Task: estimate the r2SCAN meta-GGA result for an In atom (neighbours O at 2.08, 2.12 and 2.14 Å; nearest metal Zn at 3.08 Å; 2.92 Å from the defect) with the most spin in its sphere at an O vacancy holding one H (charge 0; as H on metal; the missing O was bonded to 2 Ga and 1 Zn; nearest metals Ga at 1.8 Å, Ga at 1.8 Å, In at 3.0 Å, Zn at 3.1 Å and Zn at 4.0 Å) in low-density a-InGaZnO₄ (ρ = 5.24 g/cm³) (remark: a learned potential made the glass; this form is never the stable one in HSE06).
Answer: atomic s spin population ρ_s in the PAW sphere 0.223 electrons, on-site p spin magnetisation within the PAW radius 0.107 electrons and n_d↑ − n_d↓ in the atom's PAW sphere -0.007 electrons

Task: estimate the r2SCAN meta-GGA result for a Ga atom (neighbours O at 1.82, 1.84 and 1.87 Å; nearest metal Ga at 2.54 Å; 1.95 Å from the defect) with the most spin in its sphere at an O vacancy holding one H (charge 0; as H on metal; the missing O was bonded to 3 Ga; nearest metals Ga at 1.6 Å, Ga at 2.0 Å, Ga at 2.1 Å, Zn at 3.2 Å and Zn at 3.3 Å) in Ga-Zn-O in the amorphous phase (Ga:Zn at. ratio 1:1) (remark: a learned potential made the glass; it may ionize in a larger cell; this form is never the stable one in HSE06).
Answer: atomic s spin population ρ_s in the PAW sphere 0.085 electrons, on-site p spin magnetisation within the PAW radius 0.096 electrons and n_d↑ − n_d↓ in the atom's PAW sphere 0.013 electrons

Task: estimate the r2SCAN meta-GGA result for an H atom (neighbours Ga at 1.64 Å (which has 4 O), In at 2.14 Å (5 O); nearest O at 2.49 and 2.56 Å) at an O vacancy with one H 3.2 Å away (charge 0; as H on metal; the missing O was bonded to 1 In and 2 Ga; the metals nearest to the vacant site are In at 1.6 Å, Ga at 2.0 Å, Ga at 2.7 Å, Ga at 3.5 Å and In at 3.7 Å) in In-Ga-O in the amorphous phase (In:Ga at. ratio 1:1) (remark: a learned potential made the glass; this form is never the stable one in HSE06).
Answer: atomic s spin population ρ_s in the PAW sphere 0.004 electrons

Q: What does HSE06 on r2SCAN geometries give for an O atom (neighbours Ga at 1.83 Å (which has 3 O), Ga at 1.88 Å (4 O), In at 2.47 Å (6 O); 3.23 Å from the defect) at an O vacancy (charge +1; the missing O was bonded to 1 In and 2 Ga; nearest metals Ga at 1.8 Å, In at 2.0 Å, Ga at 2.2 Å, Zn at 3.0 Å and In at 3.2 Å) in amorphous multicomponent oxide with In, Ga and Zn cations in a mole ratio of 2:3:1 (remark: a learned potential made the glass; this form is never the stable one in HSE06)?
A: The atomic s spin population ρ_s in the PAW sphere is 0.005 electrons and the on-site p spin magnetisation within the PAW radius is 0.048 electrons.